Task: estimate the r²SCAN result for Cl in place of Al at the Al3Sc(111)/AlN(000-1) (wurtzite, N-terminated) coincidence interface (one solute atom per 1.16 nm², matched at 4:13 surface cells, rotated by 13.9°, AlN strained by 3.2% and 3.2%) (remark: not checked against measurements; an idealized interface, with no sites tried inside the AlN; the conductor would break within itself first; the fracture surfaces are metastable).
Answer: E_seg,FS (substitutional site in bulk Al3Sc, solute on the Al3Sc fracture surface, negative if favourable) -4.47 eV

Task: estimate the r²SCAN result for Ru substituting for Sc at the coincidence interface of Al3Sc(111) with Ti(0001) (one solute atom per 0.87 nm², matched at 1:4 surface cells, rotated by 0°, Ti strained by -1.6% and -1.6%) (remark: not checked against measurements; an idealized interface, with no sites tried inside the Ti; the conductor would break within itself first).
Answer: free-surface segregation energy from a substitutional site in bulk Al3Sc, solute on the Ti fracture surface (negative if bound) 1.11 eV